{"compound": "CuSeO4 (copper selenate)", "space_group": "No. 62", "method": "r2SCAN meta-GGA", "distance to the next valence band of its spin [eV]": 0.00}
{"compound": "Fe2VS4", "space_group": "No. 8", "method": "r2SCAN meta-GGA", "distance to the next valence band of its spin [eV]": 0.01}
{"compound": "TcBr4", "space_group": "Pbca", "method": "r2SCAN+rVV10", "distance to the next valence band of its spin [eV]": 0.00}
{"compound": "K2PmPuO6", "space_group": "Fm-3m", "method": "r2SCAN meta-GGA", "distance to the next valence band of its spin [eV]": 0.00}
{"compound": "CsPuCl4", "space_group": "P21/c", "method": "r2SCAN+rVV10", "distance to the next valence band of its spin [eV]": 0.00, "distance to the valence top of the other spin [eV]": 2.23}
{"compound": "CdFe2I2Br6", "space_group": "No. 147", "method": "r2SCAN+U+rVV10", "distance to the next valence band of its spin [eV]": 0.36}
{"compound": "Rb4Pa3PuS12", "space_group": "Im-3m", "method": "r2SCAN+rVV10", "distance to the next valence band of its spin [eV]": 0.00}
{"compound": "C22H36CuN6O12", "space_group": "No. 2", "method": "r2SCAN+rVV10", "distance to the next valence band of its spin [eV]": 0.30, "distance to the valence top of the other spin [eV]": 0.28}
{"compound": "AgCo2F6", "space_group": "No. 2", "method": "r2SCAN+U", "distance to the next valence band of its spin [eV]": 0.00}
{"compound": "Tl2CeNpSe4", "space_group": "No. 10", "method": "r2SCAN+rVV10", "distance to the next valence band of its spin [eV]": 0.00, "distance to the valence top of the other spin [eV]": 0.03}
{"compound": "BaSrMnWO6", "space_group": "No. 216", "method": "r2SCAN+U", "distance to the next valence band of its spin [eV]": 0.00}
{"compound": "iseite (Mn2Mo3O8)", "method": "r2SCAN+U", "distance to the next valence band of its spin [eV]": 0.00}
{"compound": "CaMnOS", "space_group": "No. 36", "method": "r2SCAN meta-GGA", "distance to the next valence band of its spin [eV]": 0.00}
{"compound": "Ca2MnS3", "space_group": "No. 62", "method": "r2SCAN meta-GGA", "distance to the next valence band of its spin [eV]": 0.00}
{"compound": "Ni2V2O7 (nickel pyrovanadate)", "space_group": "No. 14", "method": "r2SCAN+U", "distance to the next valence band of its spin [eV]": 0.00}
{"compound": "CaTi2IrO8", "space_group": "No. 65", "method": "r2SCAN meta-GGA", "distance to the next valence band of its spin [eV]": 0.32}
{"compound": "KHgMnBr5", "space_group": "No. 15", "method": "r2SCAN+U+rVV10", "distance to the next valence band of its spin [eV]": 0.00}
{"compound": "K2MnZr3S8", "space_group": "No. 160", "method": "r2SCAN+rVV10", "distance to the next valence band of its spin [eV]": 0.19}
{"compound": "Sc6NpO12", "space_group": "No. 148", "method": "r2SCAN meta-GGA", "distance to the next valence band of its spin [eV]": 0.66, "distance to the valence top of the other spin [eV]": 0.62}
{"compound": "CuMnTe4O10", "space_group": "No. 133", "method": "r2SCAN+U", "distance to the next valence band of its spin [eV]": 0.00}
{"compound": "Cs2KWF6", "space_group": "No. 166", "method": "r2SCAN+U", "distance to the next valence band of its spin [eV]": 0.11}
{"compound": "RbCuMnTe2", "space_group": "No. 119", "method": "r2SCAN+rVV10", "distance to the next valence band of its spin [eV]": 0.29}
{"compound": "Mn3Rh2Se8", "space_group": "No. 12", "method": "r2SCAN meta-GGA", "distance to the next valence band of its spin [eV]": 0.10}
{"compound": "Fe(SeO4)F", "space_group": "P-1", "method": "r2SCAN+U", "distance to the next valence band of its spin [eV]": 0.03}